DFT results

- potassium cadmium trichloride (#62): HSE06+D3 magnetization M 0.00 μB per atom
- PrCoC₂ (#9): r²SCAN (remark: 4f moments left out; the magnetic order is undecided) magnetization M 0.00 μB per atom
- NbTe₃ (#63): rev-vdW-DF2 magnetization M 0.00 μB per atom
- Ca₃ZrO₅ (#140): r2SCAN+rVV10 magnetization M 0.00 μB per atom
- Li2SnTeO6 (Pnn2): r2SCAN+rVV10 magnetization M 0.00 μB per atom
- α-sodium molybdate: HSE magnetization M 0.00 μB per atom
- C14 YOs2 (P63/mmc): r2SCAN+rVV10 magnetization M 0.00 μB per atom
- PbNbSe₂ (#194): r2SCAN+rVV10 magnetization M 0.00 μB per atom